Calculated properties

| Formula | Symmetry | Method | Remark | Result |
|---|---|---|---|---|
| HfSiC2 | Cm | PBEsol | - | mean bond length at the Hf site for 4-fold coordination 2.156 Å |
| HfTi₂Si₃O₁₂ | P1 | PBEsol | - | mean bond length at the Hf site for 4-fold coordination 1.933 Å |
| Hf₃Zr₃Si₂O₁₆ | F222 | r²SCAN | doubtful | mean bond length at the Hf site for 4-fold coordination 2.047 Å |
| hafnium(IV) silicate | C2 | PBE | - | mean bond length at the Hf site for 4-fold coordination 1.943 Å |
| HfSi₂N₄ | Cc | PBEsol | - | mean bond length at the Hf site for 4-fold coordination 2.082 Å |
| HfGeSi₂N₄O₂ | P1 | PBE | - | mean bond length at the Hf site for 4-fold coordination 2.017 Å |
| Hf₃ZrSi₄C₈ | Cm | PBEsol | - | mean bond length at the Hf site for 4-fold coordination 2.156 Å; mean bond length at the Zr site for 4-fold coordination 2.213 Å |